{"compound": "pristine TiN(100)", "system": "surface Ti atom (bonded to 5 N, and to Si of the adsorbate; level with the adsorbate-free surface's top heavy atom) beside reacted SiMe2Cl2 (split into C2H6ClSi (on Ti) and Cl (on Ti)), coverage 0.86 × 10¹⁴ cm⁻²", "method": "r2SCAN ΔSCF on r2SCAN+rVV10 geometries", "remark": "its lab check passed, but had no case like this; other products may be lower", "core-level Ti 2p3/2 binding-energy shift (relative to the substrate's own line) [eV]": 0.06, "initial-state part of the Ti 2p3/2 shift (relative to the substrate's own line) [eV]": -0.02, "final-state (screening) part of the Ti 2p3/2 shift (relative to the substrate's own line) [eV]": 0.08}
{"compound": "clean (101)-oriented anatase-type TiO2 surface", "system": "surface Ti atom (bonded to 5 O, and to Cl of the adsorbate; 0.8 Å below the adsorbate-free surface's top heavy atom; one of 3 alike) beside intact adsorbed ZrCl4, coverage 0.86 × 10¹⁴ cm⁻²", "method": "PBEsol ΔSCF on r2SCAN+rVV10 geometries", "remark": "its lab check passed, but had no case like this; less sure, as electrons probably drifted into a level that the hole pulls down; less sure for a transition metal in a compound", "core-level Ti 2p3/2 binding-energy shift (relative to the substrate's own line) [eV]": -0.03}
{"compound": "bare C54-TiSi2(001)", "system": "surface Ti atom (bonded to H and 8 Si, and to Si of the adsorbate; 0.1 Å below the adsorbate-free surface's top heavy atom) beside intact adsorbed SiH2(NHtBu)2, coverage 0.64 per nm²", "method": "r2SCAN ΔSCF on r2SCAN+rVV10 geometries", "remark": "its lab check passed, but had no case like this; the thin slab distorts; the surface is metastable, as it has a lower form; at best metastable, as a reacted form is lower", "core-level Ti 2p3/2 binding-energy shift (relative to the substrate's own line) [eV]": 0.41, "initial-state part of the Ti 2p3/2 shift (relative to the substrate's own line) [eV]": 0.69, "final-state (screening) part of the Ti 2p3/2 shift (relative to the substrate's own line) [eV]": -0.28}